{"formula": "(2×1) Si(100) with H on every dimer atom, one each", "case": "etch step H2O2(g) → H2O (near the surface, with no covalent bond to it) + O (on its neighbour Si), with the surface's Si-Si parted (the first reaction of H2O2 near the C-Si dimer bond of (*Si)2(*SiH)CH; C in place of the reacting Si atom), 1.18 nm² cell", "xc": "rev-vdW-DF2//r²SCAN+rVV10", "remark": "not checked against measurements", "adsorption energy of the reactant in the initial state, negative when bound [eV]": -0.35, "energy of reaction, separated reactants to product [eV]": -2.17}
{"formula": "hydroxylated (0001) surface of α-quartz SiO2 with 9.7 geminal Si-OH groups per nm²", "case": "etch step (*O)2SiF(OH) + HF(g) → (*O)2SiF2 + H2O(g) (HF replacing OH), 1.44 nm² cell", "xc": "HSE06-D3(BJ)//r²SCAN+rVV10 with a ωB97M-V cluster correction", "remark": "not checked against measurements", "energy of adsorption before reaction (negative = favourable) [eV]": -0.49, "overall reaction energy (isolated reactants to isolated products) [eV]": 0.11, "energy change on forming the adsorbed products from the separated reactants [eV]": -0.14, "desorption energy of the gas-phase product [eV]": 0.25}